Simulation summary

compound	case	method	remark	result
low-density a-InGaZnO₄ (ρ = 5.24 g/cm³)	O atom (bonded to 1 In, 1 Ga and 1 Zn at 1.85 to 2.11 Å), quenched sample no. 5, free of defects	r2SCAN	such values missed their lab check; a learned potential made the glass	C_Q (e²qQ/h) of ¹⁷O 5.60 MHz; quadrupolar asymmetry 0.50
amorphous GaZnO_x (Ga/Zn = 1/5)	O atom (bonded to 1 Ga and 3 Zn; 2.83 Å from the defect) at an O vacancy holding one H (charge +1; as H on metal; the missing O was bonded to 2 Ga and 1 Zn; nearest metals Ga at 1.7 Å, Zn at 1.8 Å, Ga at 3.0 Å, Zn at 3.5 Å and Zn at 3.5 Å)	HSE06 on r2SCAN geometries	such values missed their lab check; a learned potential made the glass; includes a lasting rearrangement of the glass	C_Q (e²qQ/h) of ¹⁷O 2.93 MHz